Calculated properties

At the GGA-PBEsol level, the (010) surface of CuGeO3 (P21/c) (13.5 Å film) (remark: doubtful: two programs disagree under PBEsol) shows a surface energy γ of 1.14 J m-2.
According to WC, the (100) surface of LaAgSb2 (P4/nmm) (4.4 Å film) (remark: doubtful: it includes the strain energy of another functional's geometry) has a surface energy γ of 0.89 J m-2.
At the r²SCAN level, the (110) surface of Co3Al (Fm-3m) (4.0 Å film) shows a surface energy γ of 2.18 J m-2.
According to r²SCAN, the (001) surface of Sc3Se2S (Immm) (17.1 Å film) has a surface energy γ of 0.75 J m-2.
According to PET-MAD-S 1.6 (machine-learned potential), a (001)-oriented surface of Ta3Ga2N (No. 213) (d_slab = 3.5 Å) has a surface energy γ of 2.51 J m-2.
At the HSE06 level, a (100)-oriented surface of Pb3Sn2SSe4 (No. 139) (d_slab = 4.2 Å) (remark: doubtful: it includes the strain energy of another functional's geometry) shows a surface energy γ of 0.14 J m-2.
At the LDA level, a (10-10)-oriented surface of PtAu2 (No. 164) (d_slab = 12.2 Å) (remark: doubtful: it includes the strain energy of another functional's geometry) shows a surface energy γ of 1.76 J m-2.
At the HSE06 level, a (10-10)-oriented surface of Pt2PdTe6 (No. 162) (d_slab = 12.1 Å) (remark: doubtful: it includes the strain energy of another functional's geometry) shows a surface energy γ of 0.79 J m-2.
At the GGA-PBEsol level, a (101)-oriented surface of MgGa2Te4 (No. 121) (d_slab = 21.4 Å) shows a surface energy γ of 0.34 J m-2.
At the MACE-MPA-0 (machine-learned potential) level, a (110)-oriented surface of Ga4SiO8 (No. 12) (d_slab = 8.5 Å) shows a surface energy γ of 1.09 J m-2.
According to r²SCAN+D3(BJ)-ATM, a (100)-oriented surface of ScSeS (No. 4) (d_slab = 11.0 Å) (remark: doubtful: it includes the strain energy of another functional's geometry) has a surface energy γ of 0.75 J m-2.
At the GGA-PBEsol level, a (10-10)-oriented surface of FeCo2 (No. 164) (d_slab = 10.2 Å) shows a surface energy γ of 2.80 J m-2.
At the r²SCAN level, a (100)-oriented surface of SnPtO4 (No. 65) (d_slab = 6.5 Å) shows a surface energy γ of 1.47 J m-2.
At the GGA-PBEsol level, a (11-20)-oriented surface of BaInGe (No. 156) (d_slab = 6.8 Å) shows a surface energy γ of 0.69 J m-2.
According to GGA-PBEsol, a (010)-oriented surface of Ti6C5O (No. 12) (d_slab = 4.5 Å) has a surface energy γ of 4.28 J m-2.
At the r²SCAN level, a (010)-oriented surface of ordered In0.4Al0.6P0.6As0.4 (No. 8) (d_slab = 8.1 Å) shows a surface energy γ of 0.78 J m-2.
According to r²SCAN, the (101) surface of CaCl2 (P42/mnm) (6.9 Å film) has a surface energy γ of 0.33 J m-2.
According to r²SCAN+SOC, a (101)-oriented surface of Ir3Ge (No. 140) (d_slab = 4.4 Å) (remark: doubtful: it includes the strain energy of another functional's geometry) has a surface energy γ of 1.95 J m-2.
According to HSE06, the (101) surface of Nb3B2 (P4/mbm) (7.2 Å film) (remark: doubtful: it includes the strain energy of another functional's geometry) has a surface energy γ of 3.63 J m-2.
At the PET-OMAD-S (machine-learned potential) level, the (110) surface of Li2MgIn (Fm-3m) (11.7 Å film) shows a surface energy γ of 0.66 J m-2.
At the HISS+SOC level, a (100)-oriented surface of CaPt2Ga2 (No. 129) (d_slab = 8.2 Å) (remark: doubtful: it includes the strain energy of another functional's geometry) shows a surface energy γ of 1.20 J m-2.
According to r²SCAN+D4, the (10-11) surface of Ag2Cu3 (R-3m) (4.7 Å film) has a surface energy γ of 1.49 J m-2.
According to MACE-MPA-0 (machine-learned potential), a (110)-oriented surface of orthorhombic BaVS3 (d_slab = 5.7 Å) (remark: doubtful) has a surface energy γ of 0.29 J m-2.
According to SevenNet-0+D3(BJ) (machine-learned potential), a (100)-oriented surface of ScTiTaO6 (No. 102) (d_slab = 4.7 Å) has a surface energy γ of 1.14 J m-2.